Calculations on CoZn2Si in P42/mnm with r²SCAN yield a D_calc of 6.20 g/cm³, a decomposition energy (negative if stable) of 193 meV per atom, a cohesive energy Ec of 3.13 eV/atom and a DOS at the Fermi level of 0.07 per eV per atom.
Calculations on LaYTeO6 in P2/c, #13 with r2SCAN+rVV10 yield a D_calc of 6.15 g/cm³ and a cohesive energy Ec of 5.93 eV/atom.
With r2SCAN+rVV10, we obtain for hexagonal BaZrSe3 a D_calc of 5.46 g/cm³, a decomposition energy (negative if stable) of 76 meV per atom, a cohesive energy Ec of 5.15 eV/atom and a DOS at the Fermi level of 0.04 per eV per atom.
With r²SCAN, we obtain for K6CaSi8 in Pa-3 (no spin) a D_calc of 1.55 g/cm³ and a cohesive energy Ec of 3.10 eV/atom.
With r2SCAN+rVV10, we obtain for Ag2ScCl7 in P-1, #2 a D_calc of 3.47 g/cm³, a decomposition energy (negative if stable) of 24 meV per atom and a cohesive energy Ec of 3.30 eV/atom.
With r²SCAN, we obtain for Cu2Mn3Te4 in Pna21, #33 a D_calc of 5.99 g/cm³ and a cohesive energy Ec of 3.31 eV/atom.
With r²SCAN, we obtain for CaBe5P4 in P2/m a D_calc of 2.37 g/cm³, a decomposition energy (negative if stable) of 17 meV per atom and a cohesive energy Ec of 4.04 eV/atom.
Calculations on Y2ScNi2Bi5 in P-4m2 with r2SCAN+rVV10 yield a D_calc of 9.34 g/cm³, a decomposition energy (negative if stable) of 34 meV per atom, a cohesive energy Ec of 4.18 eV/atom and a DOS at the Fermi level of 0.42 per eV per atom.
With r2SCAN+rVV10, we obtain for Y2ZrS5 in Pnma a D_calc of 4.41 g/cm³, a decomposition energy (negative if stable) of -28 meV per atom and a cohesive energy Ec of 5.97 eV/atom.
Calculations on HfRu5Cu2 in Pma2, #28 with r²SCAN yield a D_calc of 11.99 g/cm³, a decomposition energy (negative if stable) of 222 meV per atom, a cohesive energy Ec of 5.70 eV/atom and a DOS at the Fermi level of 0.87 per eV per atom.
With r2SCAN+rVV10, we obtain for Fe2SeS2 in Pmmn, #59 a D_calc of 3.88 g/cm³, a decomposition energy (negative if stable) of 100 meV per atom and a cohesive energy Ec of 4.14 eV/atom.
Calculations on SrNbWO6 in P4/mmm, #123 with r²SCAN yield a D_calc of 6.35 g/cm³, a decomposition energy (negative if stable) of 34 meV per atom, a cohesive energy Ec of 6.54 eV/atom and a DOS at the Fermi level of 0.15 per eV per atom.
Calculations on GeMoO4 in R-3m, #166 with r²SCAN yield a D_calc of 4.96 g/cm³, a decomposition energy (negative if stable) of 309 meV per atom, a cohesive energy Ec of 5.13 eV/atom and a DOS at the Fermi level of 0.26 per eV per atom.
Calculations on LaSc3O6 in P212121 with r²SCAN yield a D_calc of 4.77 g/cm³, a decomposition energy (negative if stable) of 45 meV per atom and a cohesive energy Ec of 7.11 eV/atom.
Calculations on Mg4Si in I4/m, #87 with r²SCAN yield a D_calc of 2.07 g/cm³, a decomposition energy (negative if stable) of 190 meV per atom, a cohesive energy Ec of 2.23 eV/atom and a DOS at the Fermi level of 0.36 per eV per atom.
Calculations on GeAs2S5 in P21/c, #14 with r2SCAN+rVV10 yield a D_calc of 3.24 g/cm³, a decomposition energy (negative if stable) of 18 meV per atom and a cohesive energy Ec of 3.44 eV/atom.
With r²SCAN, we obtain for SrAg2F8 in P4/mcc a D_calc of 4.19 g/cm³, a decomposition energy (negative if stable) of -48 meV per atom and a cohesive energy Ec of 3.35 eV/atom.
With r²SCAN, we obtain for SrCa2In2N4 in P21/m a D_calc of 4.94 g/cm³, a decomposition energy (negative if stable) of 50 meV per atom, a cohesive energy Ec of 3.99 eV/atom and a DOS at the Fermi level of 0.02 per eV per atom.
With r²SCAN, we obtain for Ag2Mg2SiO5 in C2, #5 a D_calc of 4.87 g/cm³, a decomposition energy (negative if stable) of 121 meV per atom and a cohesive energy Ec of 4.88 eV/atom.
With r²SCAN, we obtain for Cu2ZnRuO4 in C2/c, #15 a D_calc of 6.47 g/cm³, a cohesive energy Ec of 4.36 eV/atom and a DOS at the Fermi level of 0.049 per eV per atom.
Calculations on InAlSnO4 in C2/m, #12 with r2SCAN+rVV10 yield a D_calc of 5.52 g/cm³, a decomposition energy (negative if stable) of 69 meV per atom and a cohesive energy Ec of 5.27 eV/atom.
With r²SCAN, we obtain for Sc3Co3SnGe2 in P-62m, #189 a D_calc of 6.46 g/cm³, a decomposition energy (negative if stable) of 50 meV per atom, a cohesive energy Ec of 4.71 eV/atom and a DOS at the Fermi level of 0.31 per eV per atom.
Calculations on BaSiAs2S6 in P21, #4 (non-spin-polarized) with r²SCAN yield a D_calc of 3.02 g/cm³ and a cohesive energy Ec of 3.82 eV/atom.
Calculations on FeNi5Ge2 in I41/amd, #141 with r²SCAN yield a D_calc of 9.08 g/cm³, a decomposition energy (negative if stable) of 66 meV per atom, a cohesive energy Ec of 4.62 eV/atom and a DOS at the Fermi level of 0.84 per eV per atom.
With r²SCAN, we obtain for CaMn3Ge in Pmma, #51 a D_calc of 4.87 g/cm³, a decomposition energy (negative if stable) of 38 meV per atom, a cohesive energy Ec of 3.46 eV/atom and a DOS at the Fermi level of 0.32 per eV per atom.
Calculations on Co4NiIr5 in R3m with r²SCAN yield a D_calc of 16.27 g/cm³, a decomposition energy (negative if stable) of 41 meV per atom, a cohesive energy Ec of 5.89 eV/atom and a DOS at the Fermi level of 0.79 per eV per atom.
With r2SCAN+rVV10, we obtain for Y2Rh3AuCd2 in P-4m2, #115 a D_calc of 10.30 g/cm³, a decomposition energy (negative if stable) of 40 meV per atom, a cohesive energy Ec of 4.68 eV/atom and a DOS at the Fermi level of 0.32 per eV per atom.
Calculations on K2Si2B6O in R-3m, #166 with r²SCAN yield a D_calc of 2.54 g/cm³, a decomposition energy (negative if stable) of 56 meV per atom and a cohesive energy Ec of 5.13 eV/atom.
With r2SCAN+U, we obtain for NiRe2O8 in P-3m1 a D_calc of 5.29 g/cm³.
Calculations on Al4SiC2 in P21/m, #11 (non-spin-polarized) with r²SCAN yield a D_calc of 2.88 g/cm³, a cohesive energy Ec of 4.98 eV/atom and a DOS at the Fermi level of 0.145 per eV per atom.
With r²SCAN, we obtain for PdTaBO6 in Pna21, #33 a D_calc of 7.19 g/cm³, a decomposition energy (negative if stable) of 241 meV per atom and a cohesive energy Ec of 5.78 eV/atom.
Calculations on LiPt2Al in P21, #4 with r²SCAN yield a D_calc of 12.63 g/cm³, a decomposition energy (negative if stable) of 174 meV per atom, a cohesive energy Ec of 4.97 eV/atom and a DOS at the Fermi level of 0.36 per eV per atom.